DFT results

[harmonic transition-state theory on RPBE//rev-vdW-DF2] C6H6_ad + O_ad → cyclo[CCHCHCHCHCH]_ad + OH_ad on Mo(110): log10(k_f/s⁻¹) at 200 °C, per site at unit coverages = -3.0, log10(k_f/s⁻¹) at 300 °C, per site at unit coverages = -0.3, log10(k_f/s⁻¹) at 400 °C, per site at unit coverages = 1.7, log10 k_b (s⁻¹ per site, unit coverages) at 300 °C = 11.6